Compound  Case  Method  Remark  Result
gas-phase reaction Ti(iPr)(OMe)3 → Ti(OMe)3 + iPr  -  a collision-limit estimate on CCSD(T)//PBE0-D3(BJ)  not checked against measurements  common logarithm of an upper bound on the high-pressure-limit rate constant in s⁻¹ at 200 °C -3.0; common logarithm of an upper bound on the high-pressure-limit rate constant in s⁻¹ at 300 °C 1.2; common logarithm of an upper bound on the high-pressure-limit rate constant in s⁻¹ at 400 °C 4.2
amorphous oxide of In and Ga in the atomic ratio 1:2  In atom (bonded to 6 O; to 5 O without the defect; 2.66 Å from the defect) at interstitial H (charge +1; as a hydroxyl; nearest metals Ga at 2.5 Å, Ga at 2.6 Å, In at 2.7 Å, Ga at 2.7 Å and In at 2.9 Å)  HSE06 on r²SCAN geometries  such values missed their lab check, which had only other elements; a learned potential made the glass; includes a lasting rearrangement of the glass  indium-115 quadrupolar coupling C_Q 270 MHz
bare tungsten(110)  (cyclopentadienyl)tris(dimethylamido)hafnium adsorbed on a full inhibitor layer of butanal (bound by butanal → C4H7O* + ½ H2; 4.0 per nm²), less one molecule per cell,, 1.48 nm² cell  transition-state theory on r²SCAN+rVV10  not checked against measurements; with estimated vibrations  Arrhenius activation energy of molecular desorption at 250 °C 0.94 eV; log10 A (s⁻¹), molecular desorption, 250 °C 19.1; log10 of the rate constant for non-dissociative desorption in s⁻¹ at 150 °C 7.9; log10 of the rate constant for non-dissociative desorption in s⁻¹ at 250 °C 10.1; log10 of the rate constant for non-dissociative desorption in s⁻¹ at 350 °C 11.5
CO adsorbed on hydroxylated wurtzite ZnO(0001), with 5.6 bridging OH per nm²  coverage 0.92 per nm², intact  RPBE-D3//r²SCAN+rVV10  not checked against measurements; the slab has an unscreened polarization field; a bond of the surface opens  E_ad (negative values indicate attraction to the surface) -0.72 eV
clean TiN (100) facet  reaction [C4H3S]* + Ru(EtCp)2 → EtCp* + [C4H3S]Ru(EtCp)* (Ru(EtCp)2 = bis(ethylcyclopentadienyl)ruthenium) at a full inhibitor layer of thiophene (bound by thiophene → C4H3S* + ½ H2; 3.9 per nm²), less one molecule per cell,, 1.78 nm² cell, gas at 10 Pa  transition-state theory on r²SCAN+rVV10  not checked against measurements; from a constrained structure, not a true saddle; the final products' energy is unknown; with estimated vibrations  log10 of the net turnover frequency in s⁻¹ at 150 °C, neglecting competing reactions -32.5; log10 of the net turnover frequency in s⁻¹ at 250 °C, neglecting competing reactions -26.5; log10 of the net turnover frequency in s⁻¹ at 350 °C, neglecting competing reactions -22.3
silicon dangling bond backed by one germanium, one oxygen and one silicon atom near the interface of HfO2/SiO2 on Si0.75Ge0.25(001) strained to the silicon lattice  0.6 Å into the Si0.75Ge0.25 from interface 1, the upper (001) face of Si0.75Ge0.25 against SiO2  HSE06  one site in one model  total spin magnetization in charge state +1 0.00 Bohr magnetons; distance from the Si atom to its nearest bonded neighbor, O, in the +1 charge state 1.608 Å; IAO partial charge on Si (charge state +1) 0.85 e
Hf(NMe2)4 adsorbed on amorphous HfO2 with 6.7 OH per nm²  coverage 0.84 per nm², intact  HSE06-D3//r²SCAN+rVV10  not checked against measurements; one small patch, and a learned potential made the glass; at best metastable, as a reacted form is lower in r2SCAN+rVV10; a bond of the surface opens  E_ad (negative values indicate attraction to the surface) -2.18 eV
breakdown of Ru(C2H5)(CO) already adsorbed on ruthenium (10-11) into Ru(CO)* and C2H5*  -  rev-vdW-DF2  this method missed its lab check  E_a from the adsorbed reactant 0.22 eV
reaction Mo((CH3)3CN)2(N(CH3)2)2* + O* → Mo((CH3)3CN)2(CH3NCH2)(N(CH3)2)* + OH* on Mo(110)  -  RPBE//rev-vdW-DF2  this method puts whole depositions too far uphill  reaction energy for separately adsorbed reactants and products -0.01 eV
gaseous ZrF3(NH2)⁺  doublet, cation of: amidotrifluorozirconium  ωB97X-D3(BJ)  -  vibrational zero-point energy 0.810 eV; lowest harmonic frequency 42 cm^-1; max. harmonic vib. freq. 3508 cm^-1
a free-standing (001) film of 6 cation layers cut from non-polar orthorhombic (Pbcn) ZrO2  indexed on a 5.0 × 5.6 × 5.2 Å cell, with 2 H2O taken up on each face per 28 Å² cell  one-shot HSE06 on r²SCAN+rVV10 orbitals and geometries  not checked against measurements  parent-crystal ΔE vs. bulk monoclinic (P21/c) 108.6 meV per cation
single ruthenium adatom on Ta(110) whose surface layer is a quarter Bi  -  r²SCAN+rVV10  not checked against measurements; a lower route may have been missed; a lower site may have been missed; the adatom is metastable, as it's lower once it enters or rearranges the surface; it may sink or react before it hops; probably depends on the cell's size; the added element's arrangement is assumed  activation energy for adatom hopping along the easiest direction 1.312 eV; second-lowest directional hopping barrier for surface diffusion 1.359 eV; exchange-mechanism migration barrier of the adatom at the surface 1.349 eV
C2H4N3⁺ dissolved in water  singlet, protonated at ring N ×2; ligand, in any protonation state: 1,2,3-triazole  B3LYP-D4/C-PCM with 12 explicit outer waters  -  mean count of donated hydrogen bonds to outer-sphere water 2; average number of hydrogen bonds accepted from outer-sphere water molecules 1
gaseous SiH(NHtBu)  name: (tert-butylamido)hydridosilicon  binary-encounter-Bethe (BEB) theory on Hartree-Fock orbitals with an ωB97M-V threshold  not checked against measurements  Maxwellian EII rate coefficient at kT_e = 2 eV 6.6e-16 m³/s; Maxwellian EII rate coefficient at kT_e = 3 eV 4.3e-15 m³/s; Maxwellian EII rate coefficient at kT_e = 5 eV 2.5e-14 m³/s; Maxwellian EII rate coefficient at kT_e = 10 eV 1.2e-13 m³/s
AbA AcB-stacked antiparallel heterobilayer of SnS2 on H-MoTe2  sites lettered from the bottom, anions in capitals, strained to a common lattice  HSE06-D3(BJ) on r²SCAN+rVV10 geometries  not checked against measurements  change in electrostatic potential from the bottom vacuum to the top vacuum 21.8 mV
antipolar orthorhombic (Pbca) ZrO2 with Si on 6.25% of the cation sites  clamped to the polar phase's (111) plane at +1% biaxial strain, in its own lowest orientation, one quasi-random Zr30Si2O64 cell  HSE06 on r²SCAN+rVV10 geometries  not checked against measurements  theoretical E_gap (counting any defect levels) 5.07 eV
Br atom loss from gaseous CoOBr to form CoO  -  PBE0-D3(BJ)//ωB97X-D3(BJ)  not checked against measurements  bond dissociation energy (BDE) at 0 K 3.57 eV
Ir_1 on clean RuAl(110)  -  r²SCAN+rVV10  this method missed its lab check on barriers; the program warned about an electronic state; the slab's magnetism may be an artefact  activation energy for adatom hopping along the easiest direction 0.665 eV
splitting of adsorbed SiI2 into adsorbed SiI and one iodine adatom on the silicon-terminated (210) face of TiSi (axis lengths b < c < a)  -  rev-vdW-DF2  this method missed its lab check  saddle-point energy with respect to the gaseous reactant -2.87 eV
the gas-phase reaction VF3 → VF2 + F  -  ωB97M(2)//PBE0-D3(BJ)  -  bond dissociation enthalpy at 298 K 502.6 kJ mol⁻¹
scandium-doped GaN, hexagonal BN-like polymorph with planarity enforced, 58.3% cation-site doping  stress-free, one quasi-random Sc28Ga20N48 cell  LDA  the same calculation in HSE06 missed its lab check  theoretical E_gap (counting any defect levels) 1.23 eV
gas-phase reaction AlH2(iPr-amd) → AlH2(CH3) + CH3CH(CH3)NC(CH3)NCHCH3  iPr-amd: N,N'-diisopropylacetamidinate  rev-vdW-DF2//PBE0-D3(BJ)  the same calculation in ωB97M-V missed its lab check on main-group barriers; the saddle lies below the separated products; a bond opens before this saddle, over an unknown barrier  activation enthalpy at 298 K (one step) 203.1 kJ mol⁻¹
the gas-phase dissociative ionization e⁻ + TiCl4(CO) → TiCl3(CO)⁺ + Cl + 2 e⁻  -  ωB97M-V//ωB97X-D3(BJ)  not checked against measurements  thermochemical threshold at 0 K 11.44 eV
atomic H adsorbed on Ru/Si-terminated CsCl-type RuSi(110) precovered with 1.2 dmbd per nm²  1.7 nm² cell, dmbd: 2,3-dimethylbutadiene  RPBE//rev-vdW-DF2  the same calculation in rev-vdW-DF2 missed its lab check on clean surfaces; the clean surface's cell may differ in width  change in adsorption energy relative to the clean surface (positive = weaker binding) -0.15 eV